Compound & Method & Remark & Result \\
\hline
Ni$_3$Al/Al$_2$O$_3$ & r2SCAN with HSE06 band edges & a learned potential made the glass; doubtful & E$_F$ − E$_v$ at the interface 4.12 eV \\
Ag(111) bonded to BeO(10−10) & r2SCAN+rVV10 & - & metal–substrate distance 2.64 Å \\